Relaxed structures from a DFT study of these cases:
- C on O's site with added H near the interface of amorphous SiO2 on amorphous InGaZnO4
- C on O's site near the interface of amorphous SiO2 on amorphous InGaZnO4

They can include metastable forms and reference structures, such as a clean host or a free molecule. Learned potentials proposed many of the starting structures, and made any amorphous part.

A periodic cell (CGa20HIn20O149Si35Zn20, charge +2, net moment 1 μB), relaxed in r2SCAN:
246
Lattice="11 0 0 0 11 0 0 0 26.3236" pbc="T T T"
Si 9.331 10.069 0.135
O 4.777 10.287 0.062
O 7.641 9.966 0.224
O 6.747 1.895 0.348
O 9.8 0.537 0.459
Zn 8.873 2.14 0.534
O 4.671 3.74 0.536
O 1.582 7.48 0.5
Zn 0.48 5.793 0.562
Ga 6.299 0.171 0.719
O 2.191 2.501 0.716
O 2.134 10.418 0.797
In 5.428 5.792 0.889
O 9.572 6.014 0.987
O 6.648 7.472 1.155
O 10.024 9.027 1.203
Zn 3.062 3.867 1.944
In 8.634 7.556 1.884
Ga 0.956 8.718 1.882
O 9.125 3.207 2.133
In 1.94 0.993 2.175
O 1.122 4.724 2.167
O 6.08 10.823 2.495
O 4.354 5.407 2.673
Zn 4.64 9.393 2.656
Ga 10.758 3.594 2.823
O 2.751 8.457 2.824
O 0.042 7.453 3.084
O 0.782 10.255 3.122
O 6.081 2.867 3.177
O 3.539 10.942 3.339
O 0.548 2.033 3.377
Zn 7.925 2.445 3.385
O 3.218 2.561 3.453
Zn 3.723 7.003 3.727
O 8.211 8.527 3.69
Ga 5.617 4.535 3.776
Zn 0.896 5.878 3.843
Zn 7.45 10.278 3.817
O 7.081 5.656 3.9
In 5.072 1.235 3.985
Ga 2.283 9.829 4.147
O 8.604 0.819 4.204
O 5.186 8.253 4.227
O 10.433 4.488 4.487
In 10.679 0.577 4.608
Zn 6.886 7.424 4.846
In 10.019 8.1 4.775
O 2.469 6.132 4.952
Ga 2.584 2.181 5.151
In 8.477 4.922 5.306
O 6.245 10.941 5.279
O 1.776 0.547 5.435
O 4.865 4.628 5.473
O 7.343 3.167 5.639
O 2.727 8.999 5.7
O 10.665 9.782 5.691
O 4.292 1.89 5.927
O 8.679 6.927 5.912
Zn 5.095 9.367 5.913
Ga 3.205 4.944 6.245
O 0.261 6.976 6.157
In 7.882 1.167 6.324
O 1.885 3.526 6.313
Zn 10.858 3.523 6.255
O 10.077 1.724 6.375
Ga 1.982 7.506 6.503
Ga 5.74 3.523 6.738
O 6.246 7.961 6.863
O 9.476 4.652 7.255
In 2.108 10.449 7.271
O 3.265 6.416 7.411
Zn 10.061 10.089 7.447
O 8.202 10.311 7.432
Ga 10.066 6.469 7.486
O 4.332 10.161 7.561
Ga 4.578 0.992 7.652
O 6.209 1.863 7.651
O 6.559 4.895 7.85
O 4.021 3.898 7.873
Zn 5.295 6.581 7.871
Ga 7.531 8.679 7.974
O 1.664 8.551 8.155
O 2.805 1.267 8.273
Zn 10.373 1.647 8.414
Ga 2.393 3.056 8.365
O 0.387 10.963 8.44
O 8.506 2.192 8.623
Ga 8.071 4.031 8.634
O 8.906 7.505 8.599
O 0.592 3.154 8.841
O 0.514 6.076 8.768
In 2.398 6.986 9.425
Ga 6.844 1.545 9.521
O 4.573 7.608 9.463
O 5.095 0.747 9.661
Zn 4.825 4.105 9.745
Ga 10.952 4.631 9.74
O 6.956 9.095 9.714
In 4.843 9.653 9.737
O 9.125 4.918 9.923
Zn 0.859 9.64 9.935
O 6.607 3.348 10.119
O 3.113 3.12 10.238
Ga 8.409 6.65 10.242
O 2.777 10.115 10.456
In 3.015 1.133 10.675
O 3.669 5.618 10.654
O 10.319 10.547 10.822
O 7.547 0.822 11.107
O 1.47 8.065 11.092
In 8.379 9.846 11.059
C 6.785 6.055 11.309
Ga 4.954 6.897 11.253
O 0.716 4.999 11.409
O 9.266 7.64 11.549
O 9.69 2.656 11.558
Zn 2.554 4.324 11.641
Ga 10.555 1.047 11.876
In 7.622 2.818 12.011
O 4.792 8.708 11.962
O 1.329 1.625 12.073
O 6.997 5.146 12.121
In 0.225 7 12.364
O 3.844 0.451 12.482
In 2.756 9.266 12.58
Zn 10.727 3.87 12.665
O 5.636 2.612 12.882
O 7.596 9.437 13.004
O 4.517 6.286 13.244
O 9.905 0.096 13.43
Si 4.894 1.228 13.415
Zn 8.604 7.87 13.499
Ga 5.744 9.249 13.545
O 2.87 4.431 13.578
O 10.183 5.558 13.578
O 2.037 7.12 13.559
H 5.236 6.805 13.75
O 10.474 8.45 13.781
O 1.365 10.344 13.849
O 5.99 0.138 13.875
Zn 7.936 0.259 13.888
O 8.241 2.194 14.04
Si 3.07 6.011 14.018
In 1.794 1.54 14.161
O 10.914 2.717 14.201
Si 10.816 9.957 14.21
O 6.307 7.592 14.348
In 4.854 3.827 14.524
O 4.028 9.279 14.494
O 3.959 1.904 14.588
Si 9.498 2.621 15.01
O 6.346 5.027 15.109
Si 9.724 5.524 15.13
O 8.491 6.636 15.184
Si 6.842 6.5 15.442
O 9.122 4.102 15.553
O 3.466 5.883 15.597
O 10.359 10.125 15.763
O 10.939 5.87 16.118
Si 4.02 9.615 16.101
O 1.663 1.786 16.151
O 9.665 1.629 16.265
O 5.364 10.458 16.373
O 7.862 10.845 16.43
O 2.736 10.432 16.614
Si 9.466 0.09 16.705
O 4.311 3.781 16.815
O 6.535 6.995 16.942
O 4.203 8.284 16.987
Si 3.483 5.2 17.083
Si 6.472 0.216 17.227
O 6.145 1.821 17.185
Si 2.322 0.876 17.274
O 1.976 4.939 17.561
Si 0.472 5.583 17.616
Si 4.85 2.568 17.842
Si 5.247 7.402 17.847
O 3.656 1.516 17.975
O 4.369 6.051 18.123
O 9.826 10.799 18.235
O 0.553 7.046 18.289
O 10.499 4.597 18.443
O 1.287 0.675 18.492
O 6.503 10.698 18.756
Si 10.832 0.676 19.174
O 5.291 3.244 19.232
O 5.845 8.152 19.152
O 10.08 2.105 19.253
O 2.607 8.136 19.567
Si 10.323 3.618 19.731
Si 1.163 7.42 19.729
Si 5.913 9.645 19.846
O 4.372 9.972 20.227
O 3.134 4.039 20.414
O 0.181 8.428 20.513
O 0.026 0.044 20.636
O 0.669 3.557 20.604
Si 4.723 3.905 20.6
O 1.369 6.059 20.558
O 9.118 4.152 20.688
O 5.283 5.411 20.813
Si 3.343 8.878 20.816
Si 1.781 4.596 21.076
O 6.743 9.739 21.216
Si 0.593 9.737 21.392
O 2.201 9.684 21.629
O 4.079 7.712 21.694
O 5.062 2.993 21.883
Si 5.018 6.436 22.043
Si 8.855 3.971 22.278
O 6.483 6.96 22.428
O 7.599 3.002 22.519
O 1.908 4.697 22.674
Si 6.81 10.35 22.743
O 6.122 0.816 22.809
O 8.917 8.011 22.849
O 10.92 9.701 22.839
Si 6.151 2.415 22.934
O 10.213 3.443 22.973
O 8.537 5.394 23.046
O 8.401 10.579 23.032
Si 7.855 6.873 23.235
O 4.356 5.56 23.262
Si 9.463 9.434 23.436
O 6.155 9.375 23.83
Si 2.921 5.055 23.869
O 5.771 2.881 24.448
Si 10.608 3.434 24.551
O 2.375 6.346 24.695
O 0.767 2.339 24.807
O 2.989 3.695 24.766
O 7.583 6.921 24.843
O 9.655 9.388 25.028
O 3.027 0.918 25.117
O 2.865 9.081 25.051
O 10.938 4.919 25.164
O 9.162 3.159 25.278
Si 2.276 2.363 25.415
In 8.737 5.258 25.613
In 6.21 8.461 25.635
Si 2.777 7.569 25.682
Si 3.18 10.465 25.878
Si 5.963 3.207 26.026
O 4.332 7.269 26.154
O 6.894 4.543 26.256

A periodic cell (CGa20HIn20O149Si35Zn20, charge +3), relaxed in r2SCAN:
246
Lattice="11 0 0 0 11 0 0 0 26.3236" pbc="T T T"
Si 9.325 10.066 0.138
O 4.749 10.26 0.116
O 7.634 9.937 0.24
O 6.748 1.877 0.376
O 9.785 0.526 0.51
Zn 8.878 2.135 0.51
O 1.569 7.464 0.487
O 4.671 3.708 0.562
Zn 0.447 5.795 0.572
Ga 6.297 0.149 0.728
O 2.177 2.487 0.738
O 2.092 10.385 0.806
In 5.399 5.77 0.863
O 9.532 6.023 0.978
O 6.566 7.487 1.169
O 10.021 9.016 1.198
In 8.567 7.581 1.809
Ga 0.963 8.725 1.841
Zn 3.056 3.849 1.951
O 9.141 3.217 2.112
In 1.93 0.977 2.181
O 1.115 4.719 2.179
O 6.088 10.818 2.514
Zn 4.657 9.376 2.625
O 4.35 5.393 2.673
Ga 10.763 3.587 2.83
O 2.792 8.444 2.795
O 0.097 7.448 3.058
O 0.781 10.232 3.14
O 6.093 2.843 3.222
Zn 7.929 2.408 3.298
O 3.54 10.935 3.333
O 0.548 2.025 3.385
O 3.224 2.554 3.475
O 8.197 8.524 3.646
Zn 3.734 6.992 3.722
Ga 5.601 4.517 3.775
Zn 0.913 5.876 3.84
Zn 7.468 10.283 3.823
O 7.064 5.636 3.9
In 5.068 1.213 4.004
Ga 2.303 9.79 4.113
O 8.6 0.844 4.21
O 5.192 8.25 4.243
O 10.432 4.468 4.508
In 10.68 0.584 4.62
In 10.022 8.104 4.691
Zn 6.892 7.419 4.816
O 2.477 6.131 4.96
Ga 2.587 2.166 5.165
In 8.473 4.906 5.277
O 6.269 10.934 5.304
O 1.752 0.547 5.459
O 4.843 4.599 5.467
O 7.332 3.194 5.723
O 2.725 8.999 5.683
O 10.504 9.799 5.67
O 8.685 6.92 5.853
Zn 5.093 9.357 5.917
O 4.285 1.847 5.952
O 0.257 7.022 6.095
In 7.878 1.196 6.327
O 1.888 3.52 6.322
Zn 10.855 3.518 6.285
Ga 3.204 4.95 6.259
O 10.065 1.728 6.399
Ga 1.984 7.504 6.496
Ga 5.701 3.524 6.758
O 6.266 7.986 6.891
O 9.453 4.691 7.273
In 2.137 10.439 7.268
O 3.281 6.431 7.413
Ga 10.04 6.524 7.406
Zn 10.043 10.112 7.449
O 4.348 10.118 7.585
O 8.178 10.411 7.561
Ga 4.597 0.938 7.683
O 6.185 1.873 7.685
O 4.012 3.898 7.87
O 6.516 4.927 7.861
Zn 5.28 6.631 7.915
Ga 7.531 8.751 7.966
O 1.683 8.56 8.118
O 2.829 1.238 8.306
Ga 2.406 3.024 8.351
O 0.403 10.954 8.412
Zn 10.36 1.628 8.454
O 8.906 7.544 8.542
O 8.501 2.231 8.625
Ga 8.032 4.053 8.557
O 0.526 6.13 8.635
O 0.595 3.168 8.799
In 2.398 7.063 9.432
Ga 6.839 1.586 9.524
O 4.597 7.584 9.537
Ga 0.014 4.714 9.617
O 5.137 0.661 9.696
Zn 4.804 4.12 9.751
O 7.104 8.946 9.832
O 9.137 4.825 9.938
In 4.861 9.588 9.852
Zn 0.839 9.77 10.001
O 6.584 3.379 10.128
O 3.108 3.114 10.222
Ga 8.111 7.119 10.235
O 2.793 10.124 10.533
O 3.571 5.611 10.595
In 3.008 1.144 10.719
H 9.143 4.159 10.686
O 10.324 10.843 10.755
O 1.363 8.138 11.038
O 7.553 0.886 11.091
In 8.472 10.003 11.205
O 0.618 5.123 11.301
C 6.756 6.06 11.361
Ga 4.834 6.727 11.507
O 9.187 7.845 11.544
O 9.607 2.9 11.649
Zn 2.44 4.324 11.584
Ga 10.515 1.265 11.947
O 1.297 1.804 12.043
O 4.723 8.609 12.035
In 7.552 2.774 12.108
O 7.18 5.17 12.08
In 0.142 7.09 12.338
O 3.731 0.566 12.587
In 2.706 9.249 12.67
O 5.599 2.676 12.842
Zn 10.905 4.028 12.803
O 7.53 9.601 13.045
O 4.314 5.753 13.194
O 9.802 0.142 13.345
Si 4.833 1.342 13.469
O 2.114 4.442 13.504
O 2.057 7.188 13.478
O 10.156 5.682 13.596
Zn 8.508 7.993 13.584
Ga 5.698 9.238 13.594
O 10.42 8.543 13.756
O 1.305 10.456 13.776
O 5.865 0.206 13.94
Si 2.842 5.858 13.936
Zn 7.819 0.274 14.125
In 1.809 1.722 14.136
O 8.138 2.204 14.129
O 10.802 2.64 14.144
O 6.483 7.641 14.236
Si 10.766 10.064 14.154
In 4.968 4.045 14.466
O 3.992 9.286 14.516
O 3.941 2.183 14.568
Si 9.435 2.658 15.033
O 6.489 5.081 15.18
Si 9.729 5.61 15.165
O 8.539 6.733 15.326
Si 6.866 6.602 15.43
O 9.14 4.163 15.52
O 3.321 5.691 15.509
O 10.334 10.239 15.711
O 1.645 1.889 16.128
O 10.989 5.866 16.124
Si 3.948 9.637 16.121
O 9.604 1.701 16.316
O 5.342 10.395 16.417
O 7.834 10.867 16.384
O 2.689 10.528 16.552
Si 9.44 0.145 16.703
O 4.346 3.78 16.827
O 6.412 7.167 16.863
O 4.019 8.306 17.013
Si 3.433 5.138 17.052
Si 6.445 0.192 17.242
O 6.122 1.789 17.2
Si 2.282 0.957 17.25
O 1.953 4.869 17.608
Si 0.471 5.556 17.638
Si 5.13 7.442 17.815
Si 4.844 2.572 17.851
O 3.622 1.544 17.977
O 4.312 6.053 18.044
O 9.785 10.812 18.224
O 0.57 7.013 18.317
O 1.223 0.745 18.444
O 10.453 4.593 18.442
O 6.522 10.664 18.762
O 5.743 8.15 19.139
Si 10.791 0.694 19.169
O 10.012 2.106 19.288
O 5.296 3.226 19.25
O 2.609 8.135 19.596
Si 10.28 3.624 19.738
Si 1.174 7.399 19.755
Si 5.883 9.629 19.848
O 4.356 9.998 20.25
O 3.115 3.985 20.416
O 0.179 8.405 20.528
O 0.02 0.028 20.607
O 0.638 3.556 20.591
Si 4.707 3.899 20.602
O 1.396 6.048 20.597
O 9.094 4.177 20.712
O 5.224 5.424 20.801
Si 3.334 8.893 20.84
Si 1.772 4.563 21.078
O 6.721 9.7 21.218
Si 0.579 9.731 21.385
O 2.183 9.693 21.646
O 4.076 7.737 21.729
O 5.064 3.018 21.904
Si 4.991 6.437 22.046
Si 8.846 3.969 22.298
O 6.469 6.931 22.436
O 7.601 2.99 22.55
O 1.899 4.629 22.681
Si 6.778 10.339 22.733
O 6.099 0.809 22.782
O 10.89 9.712 22.826
Si 6.144 2.405 22.937
O 8.898 8.001 22.874
O 10.216 3.447 22.977
O 8.365 10.568 23.04
O 8.524 5.381 23.102
O 4.334 5.556 23.268
Si 7.832 6.867 23.254
Si 9.442 9.436 23.433
O 6.107 9.385 23.834
Si 2.903 5.035 23.865
O 5.764 2.841 24.466
Si 10.607 3.424 24.553
O 2.334 6.335 24.667
O 0.761 2.326 24.824
O 2.982 3.695 24.8
O 7.551 6.925 24.865
O 9.655 9.411 25.026
O 2.853 9.07 25.055
O 3.019 0.904 25.154
O 10.926 4.903 25.188
O 9.151 3.144 25.264
Si 2.269 2.356 25.432
In 8.722 5.242 25.592
In 6.159 8.449 25.617
Si 2.752 7.546 25.656
Si 3.158 10.444 25.895
Si 5.959 3.181 26.036
O 4.306 7.233 26.122
O 6.884 4.525 26.262

A periodic cell (CGa20HIn20O149Si35Zn20, charge +3), relaxed in r2SCAN:
246
Lattice="11 0 0 0 11 0 0 0 26.3236" pbc="T T T"
Si 9.323 10.088 0.145
O 4.753 10.287 0.097
O 7.631 9.971 0.243
O 6.734 1.905 0.367
O 9.787 0.55 0.507
Zn 8.864 2.153 0.518
O 1.573 7.486 0.507
O 4.662 3.75 0.553
Zn 0.458 5.81 0.562
Ga 6.287 0.177 0.725
O 2.175 2.508 0.728
O 2.103 10.412 0.808
In 5.412 5.802 0.884
O 9.549 6.032 0.992
O 6.609 7.497 1.169
O 10.02 9.037 1.205
Zn 3.057 3.874 1.942
In 8.601 7.586 1.855
Ga 0.951 8.742 1.866
O 9.129 3.219 2.127
In 1.919 1.001 2.175
O 1.113 4.736 2.174
O 6.067 10.842 2.508
Zn 4.628 9.411 2.644
O 4.349 5.423 2.684
Ga 10.754 3.607 2.828
O 2.76 8.473 2.824
O 0.06 7.475 3.089
O 0.77 10.268 3.132
O 6.078 2.877 3.205
Zn 7.917 2.441 3.34
O 3.522 10.962 3.346
O 0.55 2.053 3.402
O 3.216 2.584 3.468
Zn 3.72 7.019 3.73
O 8.2 8.544 3.679
Ga 5.601 4.546 3.787
Zn 0.9 5.894 3.831
Zn 7.441 10.295 3.818
O 7.065 5.666 3.913
In 5.054 1.249 3.994
Ga 2.276 9.834 4.144
O 8.589 0.843 4.21
O 5.178 8.277 4.244
O 10.421 4.5 4.494
In 10.666 0.59 4.61
Zn 6.88 7.443 4.838
In 10.009 8.108 4.757
O 2.46 6.149 4.96
Ga 2.563 2.19 5.152
In 8.467 4.935 5.3
O 6.241 10.963 5.289
O 1.752 0.561 5.453
O 4.851 4.644 5.487
O 7.325 3.201 5.68
O 2.701 9.015 5.704
O 10.611 9.799 5.687
O 4.269 1.897 5.937
O 8.665 6.941 5.899
Zn 5.092 9.387 5.921
Ga 3.188 4.956 6.25
O 0.244 6.997 6.157
In 7.863 1.198 6.323
O 1.868 3.539 6.32
Zn 10.839 3.537 6.26
O 10.057 1.738 6.383
Ga 1.966 7.518 6.503
Ga 5.721 3.546 6.756
O 6.243 7.986 6.883
O 9.456 4.676 7.257
In 2.094 10.459 7.277
O 3.25 6.431 7.416
Zn 10.034 10.134 7.44
Ga 10.049 6.49 7.479
O 8.176 10.352 7.458
O 4.318 10.171 7.566
Ga 4.559 1.002 7.657
O 6.186 1.882 7.661
O 3.998 3.91 7.88
O 6.523 4.92 7.886
Zn 5.272 6.612 7.872
Ga 7.518 8.714 7.993
O 1.645 8.566 8.154
O 2.785 1.275 8.282
Zn 10.352 1.665 8.424
Ga 2.374 3.063 8.364
O 0.368 10.978 8.442
O 8.488 2.221 8.624
Ga 8.049 4.055 8.644
O 8.902 7.538 8.592
O 0.574 3.173 8.838
O 0.506 6.09 8.759
In 2.38 7.01 9.424
Ga 6.826 1.562 9.518
O 4.551 7.631 9.466
O 5.075 0.757 9.662
Ga 10.935 4.653 9.735
O 6.95 9.11 9.737
Zn 4.807 4.106 9.751
In 4.831 9.67 9.759
O 9.111 4.953 9.914
Zn 0.834 9.661 9.947
O 6.587 3.36 10.13
O 3.09 3.129 10.239
Ga 8.403 6.688 10.239
O 2.755 10.127 10.457
O 3.647 5.629 10.637
In 2.988 1.144 10.679
O 10.294 10.576 10.819
O 7.523 0.831 11.091
O 1.45 8.078 11.088
In 8.363 9.868 11.102
C 6.772 6.075 11.293
Ga 4.93 6.904 11.255
O 0.696 5.013 11.404
O 9.255 7.673 11.548
O 9.658 2.67 11.561
Zn 2.535 4.338 11.64
Ga 10.527 1.064 11.897
In 7.593 2.798 12.035
O 4.778 8.723 11.956
O 1.305 1.635 12.07
O 7 5.174 12.101
In 0.213 7.015 12.372
O 3.823 0.46 12.477
In 2.743 9.279 12.592
Zn 10.695 3.891 12.663
O 5.61 2.625 12.884
O 7.583 9.446 13.034
O 4.501 6.301 13.223
O 9.873 0.095 13.431
Si 4.873 1.237 13.413
O 2.032 7.137 13.549
Zn 8.593 7.878 13.515
O 2.852 4.443 13.568
O 10.17 5.578 13.578
Ga 5.725 9.257 13.553
H 5.226 6.813 13.738
O 10.463 8.458 13.787
O 1.343 10.358 13.838
O 5.97 0.148 13.862
Zn 7.913 0.247 14.006
Si 3.062 6.022 14.01
O 8.22 2.191 14.054
In 1.772 1.553 14.163
O 10.889 2.72 14.185
Si 10.798 9.968 14.213
O 6.277 7.592 14.34
O 4.008 9.29 14.489
O 3.934 1.908 14.585
In 4.826 3.825 14.555
Si 9.483 2.632 15.012
O 6.333 5.029 15.084
Si 9.707 5.541 15.132
O 8.467 6.646 15.176
Si 6.816 6.502 15.437
O 9.108 4.115 15.543
O 3.464 5.883 15.585
O 10.347 10.14 15.766
O 1.646 1.806 16.148
O 10.916 5.892 16.122
Si 4.002 9.627 16.101
O 9.662 1.645 16.267
O 5.355 10.465 16.357
O 7.848 10.873 16.395
O 2.72 10.452 16.604
Si 9.456 0.107 16.709
O 4.295 3.791 16.817
O 6.508 6.994 16.934
O 4.186 8.297 16.983
Si 3.463 5.212 17.082
Si 6.455 0.227 17.22
O 6.121 1.829 17.182
Si 2.3 0.891 17.274
O 1.954 4.95 17.545
Si 0.452 5.598 17.621
Si 5.228 7.412 17.847
Si 4.831 2.577 17.852
O 3.633 1.528 17.977
O 4.345 6.063 18.121
O 9.792 10.815 18.24
O 0.541 7.055 18.298
O 10.48 4.607 18.443
O 1.254 0.687 18.479
O 6.502 10.697 18.741
O 5.835 8.16 19.147
Si 10.806 0.691 19.18
O 5.277 3.255 19.236
O 10.054 2.12 19.259
O 2.597 8.145 19.572
Si 10.303 3.633 19.735
Si 1.152 7.429 19.738
Si 5.904 9.653 19.841
O 4.362 9.983 20.215
O 3.12 4.047 20.415
O 0.171 8.439 20.52
O 0.01 0.055 20.636
O 0.653 3.567 20.602
Si 4.709 3.921 20.605
O 1.358 6.069 20.569
O 9.104 4.175 20.696
O 5.265 5.429 20.816
Si 3.332 8.894 20.816
Si 1.767 4.602 21.079
O 6.728 9.754 21.215
Si 0.583 9.751 21.394
O 2.191 9.704 21.627
O 4.072 7.734 21.7
O 5.051 3.015 21.892
Si 5.003 6.452 22.047
Si 8.844 3.99 22.285
O 6.47 6.971 22.44
O 7.589 3.022 22.532
O 1.895 4.691 22.679
Si 6.796 10.368 22.741
O 6.109 0.834 22.808
O 10.91 9.717 22.841
Si 6.139 2.432 22.939
O 8.904 8.027 22.869
O 10.206 3.462 22.976
O 8.386 10.596 23.033
O 8.527 5.409 23.07
Si 7.84 6.89 23.247
O 4.338 5.576 23.268
Si 9.452 9.456 23.438
O 6.137 9.401 23.837
Si 2.907 5.06 23.87
O 5.76 2.889 24.46
Si 10.597 3.445 24.553
O 2.353 6.348 24.7
O 0.752 2.347 24.82
O 2.977 3.704 24.78
O 7.564 6.938 24.858
O 9.649 9.428 25.033
O 3.01 0.922 25.14
O 2.85 9.087 25.059
O 10.921 4.927 25.178
O 9.145 3.17 25.273
Si 2.262 2.372 25.423
In 8.723 5.269 25.607
In 6.186 8.472 25.629
Si 2.761 7.571 25.68
Si 3.159 10.467 25.89
Si 5.952 3.216 26.035
O 4.317 7.272 26.151
O 6.885 4.551 26.272

A periodic cell (CGa20HIn20O149Si35Zn20, charge +3), relaxed in r2SCAN:
246
Lattice="11 0 0 0 11 0 0 0 26.3236" pbc="T T T"
Si 9.321 10.083 0.141
O 4.725 10.261 0.144
O 7.629 9.957 0.238
O 6.729 1.889 0.379
O 9.779 0.538 0.541
Zn 8.856 2.142 0.524
Zn 0.454 5.792 0.548
O 1.559 7.47 0.497
O 4.658 3.736 0.557
Ga 6.282 0.16 0.72
O 2.159 2.501 0.72
O 2.066 10.396 0.798
In 5.403 5.785 0.877
O 9.544 6.011 0.984
O 6.598 7.482 1.171
O 10.013 9.019 1.193
In 8.596 7.569 1.836
Ga 0.929 8.734 1.844
Zn 3.039 3.865 1.93
O 9.108 3.218 2.129
In 1.885 0.997 2.159
O 1.098 4.734 2.178
O 6.054 10.836 2.504
Zn 4.592 9.41 2.582
O 4.325 5.42 2.675
Ga 10.728 3.618 2.829
O 2.727 8.463 2.803
O 0.037 7.469 3.084
O 0.739 10.264 3.121
O 6.051 2.871 3.199
Zn 7.89 2.449 3.339
O 3.496 10.952 3.319
O 0.531 2.062 3.397
O 3.195 2.574 3.448
Zn 3.684 7.013 3.714
O 8.179 8.533 3.66
Ga 5.569 4.537 3.777
Zn 0.884 5.895 3.829
Zn 7.424 10.288 3.805
O 7.037 5.658 3.912
In 5.029 1.234 3.974
Ga 2.252 9.824 4.117
O 8.561 0.844 4.203
O 5.139 8.284 4.207
O 10.388 4.509 4.499
In 10.638 0.591 4.584
In 9.988 8.109 4.745
Zn 6.832 7.442 4.776
O 2.436 6.153 4.973
Ga 2.53 2.191 5.127
In 8.432 4.952 5.313
O 6.225 10.95 5.285
O 1.72 0.559 5.424
O 4.811 4.631 5.471
O 7.302 3.2 5.664
O 2.656 9.012 5.686
O 10.544 9.812 5.677
O 4.236 1.882 5.91
O 8.626 6.979 5.921
Zn 5.052 9.381 5.882
O 0.221 7.035 6.164
In 7.843 1.2 6.312
O 1.838 3.53 6.306
Zn 10.806 3.518 6.257
Ga 3.158 4.946 6.256
O 10.039 1.71 6.383
Ga 1.957 7.515 6.517
Ga 5.688 3.537 6.73
O 6.178 7.96 6.852
O 9.428 4.674 7.246
In 2.031 10.465 7.241
O 3.234 6.417 7.435
Zn 9.979 10.171 7.422
Ga 10.037 6.481 7.474
O 4.271 10.158 7.525
O 8.113 10.323 7.511
Ga 4.515 0.993 7.624
O 6.147 1.866 7.627
O 6.497 4.922 7.839
O 3.974 3.886 7.864
Zn 5.242 6.584 7.899
Ga 7.549 8.616 7.851
O 1.705 8.568 8.174
O 2.753 1.249 8.263
Ga 2.352 3.032 8.363
O 0.328 10.948 8.437
Zn 10.332 1.653 8.456
O 8.461 2.208 8.564
Ga 7.996 4.04 8.621
O 8.846 7.481 8.602
O 0.48 6.079 8.721
O 0.55 3.168 8.826
In 2.359 6.986 9.449
Ga 6.79 1.536 9.46
O 4.653 7.593 9.534
O 5.056 0.705 9.628
Zn 4.784 4.093 9.739
Ga 10.892 4.65 9.706
O 6.951 9.1 9.724
In 4.625 9.646 9.666
O 9.063 4.918 9.906
Zn 0.855 9.677 9.978
O 6.584 3.349 10.066
H 6.597 8.284 10.118
O 3.077 3.12 10.221
Ga 8.406 6.635 10.292
O 2.736 10.156 10.522
O 3.584 5.606 10.611
In 3.027 1.163 10.781
O 10.422 10.683 10.885
O 7.572 0.798 10.967
O 1.425 8.069 11.071
In 8.526 9.93 11.181
O 0.595 5.093 11.357
C 6.747 6.022 11.388
Ga 4.839 6.732 11.522
O 9.226 7.745 11.514
O 9.752 2.679 11.55
Zn 2.408 4.325 11.591
In 7.71 2.723 11.943
Ga 10.672 1.124 12.051
O 4.727 8.577 12.053
O 1.415 1.773 12.157
O 7.062 5.109 12.152
In 0.196 7.065 12.415
O 3.931 0.476 12.508
O 5.76 2.601 12.746
Zn 10.643 4.01 12.693
In 2.749 9.224 12.697
O 7.552 9.576 12.976
O 4.37 5.718 13.2
Si 4.954 1.305 13.418
O 9.854 0.114 13.455
O 2.221 4.357 13.549
O 2.095 7.093 13.504
O 10.078 5.659 13.611
Zn 8.505 7.952 13.572
Ga 5.732 9.23 13.593
O 1.325 10.302 13.742
O 10.379 8.48 13.79
O 5.953 0.186 14.004
Si 2.917 5.799 13.988
Zn 7.894 0.275 14.101
O 8.198 2.233 14.058
In 1.905 2.207 14.205
O 10.821 2.748 14.154
O 6.566 7.634 14.24
Si 10.818 9.983 14.206
In 5.216 4.037 14.292
O 4.08 2.237 14.469
O 4.053 9.258 14.539
Si 9.45 2.663 15.034
Si 9.728 5.582 15.209
O 6.502 5.118 15.299
O 8.578 6.727 15.438
O 3.372 5.697 15.544
Si 6.911 6.639 15.494
O 9.124 4.141 15.587
O 10.401 10.156 15.77
O 0.045 5.812 16.1
Si 3.976 9.652 16.135
O 1.755 2.015 16.177
O 9.657 1.646 16.261
O 7.875 10.838 16.397
O 5.372 10.392 16.453
O 2.722 10.582 16.503
Si 9.485 0.101 16.705
O 4.385 3.752 16.862
O 6.417 7.272 16.877
Si 3.501 5.114 17.067
O 3.999 8.34 17.063
Si 2.344 0.992 17.249
O 6.183 1.78 17.231
Si 6.491 0.18 17.263
O 2.01 4.875 17.623
Si 0.528 5.556 17.628
Si 5.128 7.474 17.841
Si 4.898 2.561 17.877
O 3.689 1.513 18.014
O 4.37 6.054 18.05
O 9.812 10.822 18.24
O 0.611 7.03 18.282
O 1.25 0.759 18.406
O 10.499 4.616 18.447
O 6.561 10.654 18.786
Si 10.831 0.715 19.156
O 5.741 8.156 19.18
O 10.051 2.127 19.267
O 5.338 3.216 19.284
O 2.632 8.146 19.6
Si 10.311 3.641 19.734
Si 1.189 7.421 19.73
Si 5.898 9.639 19.873
O 4.37 10.014 20.276
O 3.135 4.025 20.402
O 0.193 8.437 20.494
O 0.075 0.064 20.6
O 0.658 3.569 20.605
Si 4.723 3.907 20.612
O 1.386 6.069 20.579
O 9.11 4.182 20.699
O 5.256 5.425 20.828
Si 3.349 8.899 20.851
Si 1.788 4.592 21.067
O 6.729 9.709 21.248
Si 0.596 9.748 21.372
O 4.082 7.737 21.74
O 2.194 9.688 21.659
O 5.036 3.025 21.926
Si 5.008 6.446 22.061
Si 8.845 3.981 22.282
O 7.585 3.02 22.533
O 6.479 6.96 22.453
O 1.919 4.67 22.67
O 6.101 0.828 22.8
O 10.89 9.733 22.806
Si 6.78 10.358 22.755
Si 6.137 2.424 22.941
O 8.909 8.022 22.883
O 10.202 3.441 22.974
O 8.537 5.396 23.086
O 8.367 10.59 23.059
O 4.354 5.572 23.292
Si 7.85 6.88 23.254
Si 9.451 9.46 23.434
Si 2.918 5.043 23.867
O 6.106 9.413 23.864
O 5.767 2.867 24.472
Si 10.596 3.419 24.547
O 2.348 6.325 24.7
O 0.753 2.322 24.808
O 2.981 3.687 24.78
O 7.571 6.928 24.867
O 9.673 9.446 25.028
O 3.014 0.905 25.15
O 2.844 9.07 25.06
O 10.921 4.899 25.176
O 9.146 3.143 25.272
Si 2.261 2.356 25.414
In 8.721 5.242 25.596
In 6.18 8.447 25.627
Si 2.752 7.552 25.674
Si 3.142 10.447 25.896
Si 5.951 3.2 26.041
O 4.306 7.258 26.155
O 6.885 4.535 26.28
